Simulation summary

Task: estimate the rev-vdW-DF2 result for the reaction HCl* → Cl* + H* on Al-terminated γ-TiAl(110) precovered with 11.0 Cl per nm² (surface cell area 1.37 nm²) (remark: the layer has a lower arrangement that the search missed; the surface itself rearranges; counts from the reactant's rearranged layer; the top may be too high, as its layer is in a higher form than the reactant's; may include a further rebuilding of the surface; the layer is metastable).
Answer: Cl-H separation at the saddle point for the dissociating bond 1.47 Å, imaginary frequency of the transition state (magnitude, rigid slab) 557 cm-1, net QTAIM charge on the adsorbate in the transition state -0.34 e and zero-point vibrational energy correction to the forward reaction barrier -0.07 eV